We ran hybrid DFT (HSE06) on InCr6P (space group Pm-3) (on the lattice of Cr6AlP) and found that its Hill-averaged Poisson ratio is 0.309, its longitudinal wave speed cL in a polycrystal is 7.631 km s⁻¹, its polycrystalline transverse sound velocity is 4.009 km s⁻¹ and its Debye temperature ΘD from the average sound velocity is 598.9 K.
We ran hybrid DFT (HSE06) on Sn3Mg3Se2Te4 (space group C2/m) (+3% uniaxial strain along [001]) and found that its theoretical minimum vertical band gap is 0.859 eV.
When GaIn4PSb4 (space group R3m) is calculated with DFT (r2SCAN), the compression modulus is 47 GPa.
When Heusler GaMnCo2 (space group Fm-3m) is calculated with PBEsol+DMFT, the largest paramagnetic-state d-shell local moment at long times is 3.294 μB and the largest instantaneous d-shell magnetic moment is 3.506 μB.
We ran DFT (PBEsol) on Cu2AuGaSe4 (space group I-42m) (+1% biaxial strain in the (100) plane) (remark: doubtful: the average over energy may be far from the value at the Fermi level itself, and can even change the other way) and found that its DOS within ~0.2 eV of EF is 0.599 states/eV per atom.
We ran hybrid DFT (HSE06) on SrBaNa2B2O6 (space group Cm) (+2% biaxial strain in the (100) plane, other dimensions held) and found that its theoretical electronic band gap is 5.2 eV.
We ran AM05 on alpha-tungsten monoboride (space group I4_1/amd) (remark: doubtful: it includes the strain energy of another functional's geometry) and found that its formation energy from the elements is -0.5 eV per atom. In the lab, WB (I41/amd) shows a formation enthalpy of -71.1 kJ/mol (tetragonal, 298 K).
When ZnCu2SiTe4 (space group P1) is calculated with DFT (r2SCAN), the volume per atom is 27 Å³ per atom.